Simulation summary

r²SCAN gives a HfTiO<sub>4</sub>(010) slab [P2<sub>1</sub>/m, #11] (7.7 Å film) a calculated smallest direct gap of 4.344 eV. r²SCAN gives CsK<sub>3</sub>Pt<sub>2</sub>C<sub>4</sub> [P3m1, #156] (remark: doubtful: it includes the strain energy of another functional's geometry) an energy of mixing from Cs2PtC2 and K2PtC2 in the P-3m1 structure of 21.66 meV/atom. LDA gives Bi<sub>3</sub>TeSe<sub>2</sub> [P3m1, #156] (remark: doubtful: it includes the strain energy of another functional's geometry) an energy of formation of -0.25 eV per atom. GGA-PBEsol predicts that a β-NaFeO2-type LiGaS<sub>2</sub>(010) slab (3.9 Å film) has an electron affinity of 3.46 eV. RPBE predicts that MnP-type NiSi [Pnma] has a density of states within about 0.2 eV of the Fermi level of 0.315 states/eV per atom. PBE+D3(BJ) predicts that alpha-AuSe [C2/m, #12] has a mean spacing of the layers of 8.236 Å. LDA predicts that a neutral Ni-on-Co antisite (site 1 of 2) in Co3NiSi8 [Cmmm] (24-atom cell) has a mean outward shift of the defect site's first shell of neighbours of 0.025 Å and a largest shift of a host atom of 0.026 Å. GGA-PBEsol gives Al<sub>3</sub>InAsSb<sub>3</sub> [R3m, #160] a volume of 28.7 Å³ per atom. PET-OMat-S (machine-learned potential) gives K4I2BrCl [I4/mmm] a bulk modulus of 14 GPa. GGA-PBEsol gives Cu-site Ni (Ni<sub>Cu</sub>) in chalcopyrite CuGaSe<sub>2</sub> (1 in 8) a net spin moment of the cell of 0.968 μB and a largest spin moment on one atom of 0.596 μB. GGA-PBE predicts that a Pb<sub>3</sub>SeTe<sub>2</sub>(001) slab [Immm, #71] (6.7 Å film) has a work function of 4.42 eV. GGA-PBE gives a sheet of SnBiSbTe<sub>4</sub> [C2/m, #12] (1 layer) a hole mass (harmonic mean over directions) of 0.188 m_e. GGA-PBE gives the (10-10) surface of 2H-SiC [P63mc] (8.0 Å film, hydrogen-capped) an electron affinity of 2.04 eV. GGA-PBE gives a PtNi<sub>2</sub>(001) slab [Immm, #71] (3.9 Å film) a net moment of 0.70 μB per atom. SevenNet-0+D3(BJ) (machine-learned potential) predicts that InGa<sub>2</sub>Al<sub>2</sub>P<sub>5</sub> [Imm2, #44] has a shear modulus (Hill average) of 27.97 GPa, a Young's modulus (Hill average) of 75.32 GPa, a Poisson's ratio (Hill average) of 0.346, a Vickers hardness (empirical estimate) of 4.224 GPa, a longitudinal speed of sound in a polycrystal of 5.721 km/s and a transverse speed of sound in a polycrystal of 2.773 km/s. GGA-PBE gives a sheet of BN an electron affinity of 1.15 eV. RPBE predicts that Ti2MnFe9N3 [P-3m1] (remark: doubtful: it includes the strain energy of another functional's geometry) has an energy of mixing from MnFe3N and TiFe3N in the Pm-3m structure of -48.92 meV/atom. vdW-DF-C09 predicts that MgCdZnTe<sub>3</sub> [P6<sub>3</sub>mc, #186] has a calculated widest gap near the Fermi level of 1.148 eV and a calculated gap between filled and empty levels of 1.148 eV. GGA-PBE gives the (001) surface of B20 RhSi [P213] (9.4 Å film) a mean distance to the nearest neighbour of 2.449 Å, a distance between the film's outermost nuclei of 7.746 Å and a shortest distance between two atoms of 2.427 Å. r²SCAN predicts that a (110) film of Li<sub>2</sub>GaPTe (about 10 Å thick (on the ordered crystal's own axes)) has a work function of 4.62 eV. GGA-PBE predicts that the (010) surface of TaAl [Cmmm] (19.0 Å film) has a surface energy of 2.01 J/m². GGA-PBE gives a neutral O vacancy (1-fold site) in tetragonal PbTiO3 [P4mm] (30-atom cell) a mean outward shift of the defect site's first shell of neighbours of 0.094 Å and a largest shift of a host atom of 0.094 Å. GGA-PBE predicts that a Pb<sub>3</sub>S<sub>2</sub>Se(11-20) slab [P-3m1, #164] (8.4 Å film) has a calculated band gap of 1.23 eV. GGA-PBEsol gives a NbP(110) slab [I4<sub>1</sub>md, #109] (5.9 Å film) a mean distance to the nearest neighbour of 2.451 Å, a distance between the film's outermost nuclei of 4.767 Å and a shortest distance between two atoms of 2.363 Å. RPBE predicts that a HfZr<sub>3</sub>(11-20) slab [P-6m2, #187] (7.9 Å film) has a density of states within about 0.2 eV of the Fermi level of 0.976 states/eV per atom. PBE+U predicts that MgV<sub>2</sub>O<sub>6</sub> [Amm2, #38] (remark: doubtful) has a mean electron mass of 2.23 electron masses. GGA-PBE gives a WMo<sub>2</sub>Si<sub>6</sub>(001) slab [C222, #21] (19.8 Å film) a calculated band gap of 0.00 eV. rVV10 gives a sheet of MnFePBr [Pmm2, #25] (1 layer) a net moment of 0.99 μB per atom. HSE06@PBE gives a wurtzite ZnSe(10-10) slab (10.3 Å film) a calculated band gap of 2.77 eV. As measured, bulk ZnSe (wurtzite, P63mc) has a band gap of 2.8 eV (0 K, direct). PBE+D4 gives AuCu2AsSe2S2 [Cmm2] an energy of formation of -0.07 eV per atom. LDA predicts that Cs2LiGaH5F [Cm] (remark: doubtful: the cell and its end members may not have kept one structure) has an energy of mixing from Cs2LiGaF6 and Cs2LiGaH6 in the P-3m1 structure of -17.67 meV/atom. GGA-PBEsol predicts that the (100) surface of GeSiO4 [Pmn21] (4.2 Å film) has an ionization potential of 7.26 eV.